Simulation summary

formula; case; method; remark; thermodynamically stable charge state for E_F at the GaN valence band maximum [e]; q(E_F = E_CBM), GaN [e]
a Ga vacancy near the interface of Al2SiO5 on GaN(0001); 3.5 Å into the GaN from interface 1, the Ga face, (0001), of GaN against Al2SiO5, at a site bonded to 4 N; HSE06; "one site in one model; shallow levels aren't counted; the defect moves or rebonds away from this site; includes a wider rearrangement of the stack"; 4; -3
V_O + F near the SiO2/GaN(1-100) interface; 0.7 Å into the a-SiO2 from interface 1; TASK; "one site in one model; shallow levels aren't counted"; 1; -1
N vacancy close to the GaN(0001)/HfO2 interface; distance from interface 1 1.5 Å, within GaN, (0001) Ga-face in contact with HfO2; HSE06; "one site in one model; shallow levels aren't counted; the defect moves or rebonds away from this site; includes a wider rearrangement of the stack"; 3; 1